Calculated properties

We ran PBE+D3(BJ) on WNbS3Se in C2/m (+1.5% (100) biaxial strain) (remark: doubtful) and found that its DOS within ~0.4 eV of EF is 0.456 states/eV per atom. We ran PBEsol on VNbTi2S8 in Pmmm and found that its DOS within ~0.4 eV of EF is 0.504 states/eV per atom, its near-EF spin polarization is 10.95 % and its highest spin magnetic moment among all atomic sites is 0.290 μB. When Ir6ZrGe3Si3 in P-6m2 is calculated with PBE, the DOS within ~0.4 eV of EF is 0.279 states/eV per atom. We ran r2SCAN on Mo2HfN3 in P-3m1 and found that its DOS within ~0.4 eV of EF is 0.354 states/eV per atom. We ran LDA on Ti2CN in P3m1 (-2.4% [0001] uniaxial strain) and found that its DOS within ~0.4 eV of EF is 0.299 states/eV per atom. We ran PBEsol on W2TiVS8 in Cmm2 and found that its DOS within ~0.4 eV of EF is 0.587 states/eV per atom. We ran rev-vdW-DF2 on MnTe in Cmcm and found that its DOS within ~0.4 eV of EF is 0.745 states/eV per atom and its highest spin magnetic moment among all atomic sites is 3.445 μB. Experiment gives MnTe (NiAs type, P63/mmc) an ordered moment of 5 μB (for Mn). We ran PBE+D3(BJ) on AlB5As6 in Amm2 (1 GPa) (remark: doubtful) and found that its DOS within ~0.4 eV of EF is 0.085 states/eV per atom. We ran r2SCAN on V2Ti3Si3 in P63/mcm (-3% (10-10) biaxial strain) and found that its DOS within ~0.4 eV of EF is 0.586 states/eV per atom, its strain-induced change in total energy is 29.64 meV per atom and its mean in-plane normal stress in the tension-positive convention is -11.62 GPa. When Zn3O4 in Fd-3m is calculated with r2SCAN, the DOS within ~0.4 eV of EF is 0.810 states/eV per atom. When W3TaS8 in Pmm2 (-1% (010) biaxial strain) is calculated with PBE+D3(BJ), the DOS within ~0.4 eV of EF is 0.223 states/eV per atom, the strain-induced change in total energy is 3.275 meV per atom and the mean in-plane normal stress in the tension-positive convention is -2.973 GPa. When Ni2PtFe in P2/m is calculated with WC, the DOS within ~0.4 eV of EF is 0.936 states/eV per atom, the near-EF spin polarization is -48.53 % and the highest spin magnetic moment among all atomic sites is 2.959 μB. We ran PBEsol on ordered Hf0.5Zr0.5Si in Pmc21 and found that its DOS within ~0.4 eV of EF is 0.289 states/eV per atom and its relative energy E_rel (reference: Pmn21 ordering) is 0.577 meV per atom. We ran r2SCAN on AuCu2Sn3 in Cm and found that its DOS within ~0.4 eV of EF is 0.344 states/eV per atom. When TaNb5N6 in Cm (+3% biaxial strain in the (001) plane) is calculated with PBEsol, the DOS within ~0.4 eV of EF is 0.221 states/eV per atom. When SnSTe in P3m1 is calculated with r2SCAN, the DOS within ~0.4 eV of EF is 0.258 states/eV per atom.